Calculated properties

With DFT-r2SCAN, we obtain for a Sn/AlGaSb<sub>2</sub>(110) Schottky junction an interface energy per unit area of 0.300 J/m^2.